Simulation summary

When a Mn<sub>Bi</sub> center in actinium bismuth sulfide AcBi<sub>3</sub>S<sub>6</sub> (space group P2<sub>1</sub>/m, no. 11) (site 2e at 0.34 0.25 0.9, in the growth that favours it most) is calculated with r²SCAN+rVV10 with HSE06 band edges (remark: further charges may be stable), the defect formation energy at mid-gap is 0.68 eV.

We ran r²SCAN with HSE06 band edges on substitutional magnesium on the samarium site in Sr$_2$SmSbO$_6$ (space group P2$_1$/c) (growth conditions most conducive to defect formation) and found that its defect formation energy at mid-gap is -0.27 eV.